Computed values

tetragonal trinickel boride in I-4, no. 82 | r2SCAN meta-GGA | unscreened Drude ħω_p: 2.99 eV | minimum unscreened ħω_p over polarizations: 2.46 eV | lowest plasmon frequency: 16.95 eV | plasmonic quality factor −ε1/ε2 at 633 nm: 0.54 | solar absorptivity of the opaque material: 34 % | fraction of daylight transmitted by a 10-nm-thick film: 29 %
orthorhombic SnAuAg4 in Amm2, no. 38 | r2SCAN meta-GGA | unscreened Drude ħω_p: 6.47 eV | minimum unscreened ħω_p over polarizations: 5.73 eV | plasmonic quality factor −ε1/ε2 at 633 nm: 1.5 | solar absorptivity of the opaque material: 22 % | fraction of daylight transmitted by a 10-nm-thick film: 32 % | width of the photon-energy range with hyperbolic dispersion: 0.00 eV
orthorhombic Ru2WTa3 in Imma, no. 74 | r2SCAN meta-GGA | unscreened Drude ħω_p: 3.55 eV | minimum unscreened ħω_p over polarizations: 3.09 eV | lowest plasmon frequency: 15.93 eV | solar absorptivity of the opaque material: 40 % | fraction of daylight transmitted by a 10-nm-thick film: 13 % | width of the photon-energy range with hyperbolic dispersion: 0.00 eV
Ru2HfAl in Fm-3m | r2SCAN meta-GGA | unscreened Drude ħω_p: 4.74 eV | lowest plasmon frequency: 19.02 eV | solar absorptivity of the opaque material: 49 % | fraction of daylight transmitted by a 10-nm-thick film: 23 % | mean imaginary part of the interband dielectric function from 800 to 2500 nm: 16
monoclinic Al11PdLa in C2/m, no. 12 | r2SCAN meta-GGA | unscreened Drude ħω_p: 5.93 eV | minimum unscreened ħω_p over polarizations: 4.83 eV | lowest plasmon frequency: 14.91 eV | plasmonic quality factor −ε1/ε2 at 633 nm: 0.95 | solar absorptivity of the opaque material: 21 % | fraction of daylight transmitted by a 10-nm-thick film: 13 %
tetragonal IrRh2Ta in P4/mmm, no. 123 | r2SCAN meta-GGA | unscreened Drude ħω_p: 5.54 eV | minimum unscreened ħω_p over polarizations: 5.46 eV | lowest plasmon frequency: 9.91 eV | solar absorptivity of the opaque material: 40 % | fraction of daylight transmitted by a 10-nm-thick film: 9 % | width of the photon-energy range with hyperbolic dispersion: 0.00 eV
tetragonal AgSmAs2 in P4/nmm, no. 129 | r2SCAN meta-GGA | unscreened Drude ħω_p: 4.98 eV | minimum unscreened ħω_p over polarizations: 1.08 eV | lowest plasmon frequency: 15.10 eV | solar absorptivity of the opaque material: 47 % | fraction of daylight transmitted by a 10-nm-thick film: 35 % | width of the photon-energy range with hyperbolic dispersion: 0.99 eV
tetragonal GdEuH4 in P4/mmm, no. 123 | r2SCAN meta-GGA | unscreened Drude ħω_p: 3.02 eV | lowest plasmon frequency: 14.32 eV | solar absorptivity of the opaque material: 66 % | fraction of daylight transmitted by a 10-nm-thick film: 73 % | width of the photon-energy range with hyperbolic dispersion: 0.00 eV | mean imaginary part of the interband dielectric function from 800 to 2500 nm: 9.4
TiNiSi-type RuScSi | r2SCAN meta-GGA | unscreened Drude ħω_p: 3.21 eV | minimum unscreened ħω_p over polarizations: 2.26 eV | lowest plasmon frequency: 19.22 eV | solar absorptivity of the opaque material: 48 % | fraction of daylight transmitted by a 10-nm-thick film: 23 % | width of the photon-energy range with hyperbolic dispersion: 0.00 eV
orthorhombic Bi4Ca3 in Cmcm, no. 63 | r²SCAN+rVV10 | unscreened Drude ħω_p: 2.03 eV | minimum unscreened ħω_p over polarizations: 1.45 eV | lowest plasmon frequency: 13.02 eV | solar absorptivity of the opaque material: 49 % | fraction of daylight transmitted by a 10-nm-thick film: 26 % | width of the photon-energy range with hyperbolic dispersion: 0.28 eV
La2CuAuAl6 in P4mm | r2SCAN meta-GGA | unscreened Drude ħω_p: 4.11 eV | minimum unscreened ħω_p over polarizations: 3.69 eV | lowest plasmon frequency: 13.42 eV | plasmonic quality factor −ε1/ε2 at 633 nm: 0.14 | solar absorptivity of the opaque material: 40 % | fraction of daylight transmitted by a 10-nm-thick film: 20 %
orthorhombic CuIr2Mg5 in Pbam, no. 55 | r2SCAN meta-GGA | unscreened Drude ħω_p: 3.78 eV | minimum unscreened ħω_p over polarizations: 3.42 eV | lowest plasmon frequency: 14.93 eV | plasmonic quality factor −ε1/ε2 at 633 nm: 0.56 | solar absorptivity of the opaque material: 32 % | fraction of daylight transmitted by a 10-nm-thick film: 30 %